At the HSE level, KSrGeNbO6 (F-43m, cubic) shows a computed energy gap of 4.53 eV.
At the r²SCAN+rVV10 level, the Th2SbON(01-11) surface (P3m1, trigonal) shows a γ_surf of 0.85 J/m2.
According to r²SCAN+rVV10, BiSnF5 (Pc, monoclinic) (nonmagnetic calculation) has an atomic volume of 15.2 Å^3/atom.
At the r²SCAN level, TaVS6 (Pm, monoclinic) shows a bulk modulus B_0 of 38 GPa.
According to r²SCAN+rVV10, BiAl3Te6 (P1, triclinic) has an atomic volume of 32.8 Å^3/atom.
According to r²SCAN+rVV10, ordered ZrI1.5Br0.5 (Pmn2_1, orthorhombic) has an atomic volume of 30.8 Å^3/atom.
At the r²SCAN level, ScHfMnBe (F-43m, cubic) shows an atomic volume of 17.1 Å^3/atom.
According to r²SCAN+rVV10, WS4 (Ama2) has a ρ of 3.53 g/cc, an energy relative to competing phases of 463 meV/atom and an E_coh of 4.23 eV/atom.
According to r²SCAN+rVV10, YCrNbO7 (P-1, triclinic) has a ρ of 4.07 g/cc, an energy relative to competing phases of 34 meV/atom and an E_coh of 6.26 eV/atom.
According to r²SCAN, ordered ScSn0.5Ge0.5 (C2/m, monoclinic) has an atomic volume of 20.8 Å^3/atom.
At the r²SCAN level, Pt8Si3 (Pm-3m, cubic) shows a net magnetization of 0.00 μB per atom.
According to r²SCAN+rVV10, ZrW2O7 (P2_1, monoclinic) has an atomic volume of 11.9 Å^3/atom.